Crystal	Space group	Case	Method	Result
TiVGe	Ima2	-	PBEsol	D(E) averaged from about 0.2 eV below to about 0.2 eV above E_F 0.804 states/eV per atom; polycrystalline shear modulus in the Voigt-Reuss-Hill approximation 103.8 GPa; E_VRH 256.4 GPa; direction-averaged Drude plasma frequency 3.150 eV; direction-averaged resistivity scaling figure of merit (ρ_0λ) 14.20 10⁻¹⁶ Ω m²; Poisson's ratio (Hill) 0.235
AgZn4	C2/m	-	rVV10	D(E) averaged from about 0.2 eV below to about 0.2 eV above E_F 0.289 states/eV per atom
TiMoAl2	Imm2	-	BEEF-vdW	D(E) averaged from about 0.2 eV below to about 0.2 eV above E_F 0.742 states/eV per atom; average v_F 2.549 10⁵ m/s
Ta2VMo2	R-3m	-	optB88-vdW	D(E) averaged from about 0.2 eV below to about 0.2 eV above E_F 0.835 states/eV per atom
NbPt2	Immm	ε_[010] = +3%, uniaxial	WC	D(E) averaged from about 0.2 eV below to about 0.2 eV above E_F 0.543 states/eV per atom; average v_F 6.274 10⁵ m/s
famatinite Cu3SbS4	-	ε_[100] = -2%, uniaxial	mBEEF	D(E) averaged from about 0.2 eV below to about 0.2 eV above E_F 0.150 states/eV per atom
Hf2Ge	I4/mcm	ε_[110] = +0.5%, uniaxial	optB88-vdW	D(E) averaged from about 0.2 eV below to about 0.2 eV above E_F 0.352 states/eV per atom; E_strain 0.315 meV per atom; uniaxial stress σ (positive in tension) 1.016 GPa
HfPdCu4	F-43m	-	LDA	D(E) averaged from about 0.2 eV below to about 0.2 eV above E_F 0.431 states/eV per atom
Ta2InC	R3m	-	LDA	D(E) averaged from about 0.2 eV below to about 0.2 eV above E_F 0.377 states/eV per atom; average v_F 5.110 10⁵ m/s
ZrNbN2	P4/mmm	-	PBEsol	D(E) averaged from about 0.2 eV below to about 0.2 eV above E_F 0.437 states/eV per atom; average v_F 8.522 10⁵ m/s
titanium ditelluride (TiTe2)	P63mc	biaxial ε_∥ = +1.5%, (0001) plane	rVV10	D(E) averaged from about 0.2 eV below to about 0.2 eV above E_F 0.544 states/eV per atom; E_strain 3.264 meV per atom; mean in-plane stress σ_∥ (positive = tensile) 1.114 GPa
D019 Ni3Sn	-	-	r2SCAN+SOC	D(E) averaged from about 0.2 eV below to about 0.2 eV above E_F 0.566 states/eV per atom
TiHfNbIr	F-43m	-	HISS	D(E) averaged from about 0.2 eV below to about 0.2 eV above E_F 0.904 states/eV per atom; average v_F 4.089 10⁵ m/s
Pt4GaSi	P4/mmm	-	LAK	D(E) averaged from about 0.2 eV below to about 0.2 eV above E_F 0.168 states/eV per atom
Pd3Ag	Pm-3m	-	r2SCAN	D(E) averaged from about 0.2 eV below to about 0.2 eV above E_F 0.992 states/eV per atom; direction-averaged Drude plasma frequency 6.626 eV; direction-averaged resistivity scaling figure of merit (ρ_0λ) 6.786 10⁻¹⁶ Ω m²
TaFe4Pd	F-43m	-	OFR2	D(E) averaged from about 0.2 eV below to about 0.2 eV above E_F 0.958 states/eV per atom; degree of spin polarisation around E_F -43.46 %; largest on-site spin moment 1.921 μB